Simulation summary

Calculations on the gas-phase dissociation Hf(vinyl)(NMe2)3 → Hf(NMe2)3 + C2H3 with B2GP-PLYP-D3(BJ)//ωB97X-D3(BJ) (remark: not checked against measurements) yield a bond dissociation energy at 0 K of 3.95 eV. Calculations on the gas-phase dissociation Nb(SiMe3)Cl4 → NbCl4 + SiMe3 with B2GP-PLYP-D3(BJ)//ωB97X-D3(BJ) (remark: not checked against measurements) yield a bond dissociation energy at 0 K of 1.80 eV. Calculations on loss of the hmds ligand from gas-phase GaCl2(hmds) to give GaCl2 (hmds: bis(trimethylsilyl)amido) with PBE0-D3(BJ)//ωB97X-D3(BJ) (remark: not checked against measurements) yield a bond dissociation energy at 0 K of 3.82 eV. Calculations on the gas-phase dissociation Co(CO)2(NO)(NMe3) → Co(CO)2(NMe3) + NO with B2GP-PLYP-D3(BJ)//ωB97X-D3(BJ) (remark: not checked against measurements; spin-contaminated) yield a bond dissociation energy at 0 K of 2.21 eV.